Crystal, Case, Theory, Remark, O-H stretching frequency in the harmonic approximation [cm-1], O–H bond length [Å], Bader charge of the hydrogen atom [e]
"H_i defect in amorphous In-Ga-Zn oxide, cation ratio In:Ga:Zn = 1:1:2", "charge -1, H bonded to an O whose Zn neighbours lie at 2.00, 2.05, 2.05 Å, next O at 1.81 Å from the H", r2SCAN meta-GGA, a learned potential made the glass; this method's wavenumbers just missed their lab check, 3431, 0.980, 0.62
"H_i defect in amorphous In-Ga-Zn oxide, cation ratio In:Ga:Zn = 1:1:4", "charge -1, H bonded to an O whose Zn neighbours lie at 2.01, 2.06, 2.08 Å, next O at 1.54 Å from the H", r2SCAN meta-GGA, a learned potential made the glass; this method's wavenumbers just missed their lab check, 2575, 1.025, 0.62